* Cr₂F₅ (Fmmm): r²SCAN+U net spin moment 0.0 μB/atom